r²SCAN predicts that ZrPtZn (space group P-62m) has a c33 of 182.0 GPa, a c44 of 70.31 GPa, a νH of 0.348, a longitudinal wave speed cL in a polycrystal of 4.557 km s⁻¹, a polycrystalline shear wave velocity of 2.201 km s⁻¹ and a Debye characteristic temperature from elastic data of 284.5 K. PBEsol predicts that Cs2AsCl5 (space group I4mm) has a c33 of 17.76 GPa, a c44 of 7.02 GPa, a νH of 0.268, a longitudinal wave speed cL in a polycrystal of 2.394 km s⁻¹, a polycrystalline shear wave velocity of 1.347 km s⁻¹ and a Debye characteristic temperature from elastic data of 138.2 K. PBEsol predicts that CsCd4As3 (space group P4/mmm) has a c33 of 37.54 GPa, a c44 of 12.88 GPa, a νH of 0.266, a longitudinal wave speed cL in a polycrystal of 2.904 km s⁻¹, a polycrystalline shear wave velocity of 1.640 km s⁻¹ and a Debye characteristic temperature from elastic data of 181.3 K. HSE06 gives Zr4GaSnC2 (space group P-6m2) a c33 of 259.1 GPa, a c44 of 100.9 GPa, a νH of 0.207, a longitudinal wave speed cL in a polycrystal of 6.335 km s⁻¹, a polycrystalline shear wave velocity of 3.850 km s⁻¹ and a Debye characteristic temperature from elastic data of 489.0 K.